Task: estimate the HSE06 result for the (110) surface plane of Nb2VAu [P4/mmm, No. 123] (6.8 Å film) (remark: doubtful: it includes the strain energy of another functional's geometry).
Answer: specific surface energy 2.0 J m-2

Q: What does r2SCAN give for the (001) surface plane of CaAs2 [Pnma, No. 62] (10.4 Å film)?
A: The specific surface energy is 0.7 J m-2.